Ga2PBr in P-6m2 by rev-vdW-DF2 => density 3.505 g/cm³, mean distance to the nearest neighbour 2.537 Å, lattice constant a 3.871 Å, lattice constant c 18.28 Å, mean distance from the P site to its 3 nearest neighbours 2.284 Å
monoclinic SnTiSe$_{3}$Te in P2$_{1}$/m, No. 11 by rev-vdW-DF2 => density 5.742 g/cm³, mean distance to the nearest neighbour 2.661 Å, lattice constant a 6.582 Å, lattice constant b 3.726 Å, lattice constant c 12.53 Å, β of the conventional cell 90.86 °
tetragonal AlV in P4/mmm, No. 123 by PBE => density 4.526 g/cm³, mean distance to the nearest neighbour 2.667 Å, lattice constant a 2.667 Å, lattice constant c 4.019 Å, mean distance from the V site to its 12 nearest neighbours 2.726 Å
rhombohedral Y$_{2}$MgP$_{2}$Br$_{2}$ in R3m, No. 160 by r2SCAN => density 3.503 g/cm³, mean distance to the nearest neighbour 2.623 Å, lattice constant a 8.204 Å, lattice constant c 20.68 Å, mean distance from the Mg site to its first shell of neighbours 2.484 Å
Ag2InGaO4 in P2/m by PBEsol => density 7.275 g/cm³, mean distance to the nearest neighbour 2.041 Å, lattice constant a 5.450 Å, lattice constant b 3.130 Å, lattice constant c 6.483 Å, β of the conventional cell 106.6 °
wurtzite GeC in P63mc, started as wurtzite by r2SCAN => density 5.904 g/cm³, mean distance to the nearest neighbour 1.974 Å, lattice constant a 3.220 Å, lattice constant c 5.301 Å, shortest distance from Ge to another atom 1.974 Å
ScInAlN3 in P-3m1, P-3m1 order with 17% unlike pairs by r2SCAN => density 5.886 g/cm³, mean distance to the nearest neighbour 2.178 Å, lattice constant a 3.119 Å, lattice constant c 30.65 Å
tetragonal RuCuAl$_{2}$ in P4/mmm, No. 123 by PBEsol => density 6.944 g/cm³, mean distance to the nearest neighbour 2.562 Å, lattice constant a 3.039 Å, lattice constant c 5.660 Å, mean distance from the Cu site to its 8 nearest neighbours 2.596 Å
orthorhombic Al$_{3}$PAs$_{2}$ in C222, No. 21 by PBE => density 3.198 g/cm³, mean distance to the nearest neighbour 2.429 Å, lattice constant a 5.659 Å, lattice constant b 16.97 Å, lattice constant c 5.660 Å
tetragonal CaSnCl$_{4}$ in P4/nmm, No. 129 by rev-vdW-DF2 => density 3.245 g/cm³, mean distance to the nearest neighbour 2.750 Å, lattice constant a 5.329 Å, lattice constant c 10.83 Å, mean distance from the Sn site to its 5 nearest neighbours 2.734 Å
trigonal KAlSnO$_{4}$ in P31c, No. 159 by r2SCAN => density 3.401 g/cm³, mean distance to the nearest neighbour 1.936 Å, lattice constant a 5.440 Å, lattice constant c 9.477 Å, mean distance from the Sn site to its 4 nearest neighbours 1.940 Å
monoclinic SnSi$_{2}$O$_{6}$ in C2, No. 5 by PBEsol => density 3.532 g/cm³, mean distance to the nearest neighbour 1.662 Å, lattice constant a 9.199 Å, lattice constant b 4.869 Å, lattice constant c 5.686 Å, β of the conventional cell 90.70 °